Calculated properties

Crystal & Symmetry & System & Method & Result \\
\hline
orthorhombic LaZn2In(001) surface & Pmma & slab thickness = 7.7 Å & HSE06 & calculated band gap Eg 0.0 eV \\
rhombohedral Sr2Pt3Sn & R-3m & K_Sr center, 1/8 substitution & vdW-DF-C09 & DOS within ~0.4 eV of EF 0.433 states/eV per atom \\